When the reaction N2O* → N2* + O* on Ir(111) precovered with 1.9 (MeCp) per nm² (1.61 nm² cell) is calculated with optB88-vdW//rev-vdW-DF2 (remark: the same calculation in rev-vdW-DF2 missed its lab check on clean surfaces' barriers; the clean surface's cell may differ in width), the ΔEa,app (covered − clean), with gas-phase reference states is -0.34 eV.
When the reaction Rh(CH2CHCHCH2)(Cp)* + O* → Rh(CH2CHCHCH)(Cp)* + OH* on Rh(111) precovered with 10.2 O per nm² (cell cross-section 1.57 nm^2) is calculated with r2SCAN+rVV10//rev-vdW-DF2 (remark: the same calculation in rev-vdW-DF2 missed its lab check on clean surfaces' barriers; only an estimate, as no saddle converged; the slab's lower magnetic state isn't used; the clean surface's cell may differ in width; it binds differently on the clean surface), the ΔEa,app (covered − clean), with gas-phase reference states is 2.40 eV.
When the reaction Mo(CH2CHCHCH2)3* → Mo(CH2CHCHCH2)2(CH2CHCHCH)* + H* on Mo(110) precovered with 9.1 NH per nm² (1.75 nm² cell) is calculated with rev-vdW-DF2 (remark: this method missed its lab check on clean surfaces' barriers; the layer has a lower arrangement that the search missed; the barrier may be too low, as DFT didn't follow the whole path; it binds differently on the clean surface), the ΔEa,app (covered − clean), with gas-phase reference states is 5.99 eV.
When the transfer of one hydrogen atom from N2H4* to the surface, leaving NH2NH*, on Ru(10-15) initially covered with 1.8 Cp rings/nm² (cell cross-section 1.69 nm^2) is calculated with rev-vdW-DF2 (remark: this method missed its lab check on clean surfaces' barriers; the clean surface's cell may differ in width), the ΔEa,app (covered − clean), with gas-phase reference states is 0.27 eV.
We ran r2SCAN+rVV10//rev-vdW-DF2 on SiH4* → SiH3* + H* on Ni/Si-terminated NiSi(111) with 1.9 EtCp/nm² preadsorbed (cell cross-section 1.54 nm^2) (remark: the same calculation in rev-vdW-DF2 missed its lab check on clean surfaces' barriers; the saddle has no imaginary mode on a rigid slab; the clean surface's cell may differ in width; the clean surface's value is doubtful; it binds differently on the clean surface) and found that its ΔEa,app (covered − clean), with gas-phase reference states is -0.06 eV.
We ran rev-vdW-DF2 on the reaction Ni(CH2CHCH2)2* → Ni(CH2CHCH2)* + CH2CHCH2* on Ni-terminated δ-Ni2Si(100) (axes b < a < c) precovered with 4.8 I per nm² (cell cross-section 1.05 nm^2) (remark: this method missed its lab check on clean surfaces' barriers; the layer rearranges into a higher form than its reference, and a lower one may exist; it binds differently on the clean surface) and found that its ΔEa,app (covered − clean), with gas-phase reference states is 1.95 eV.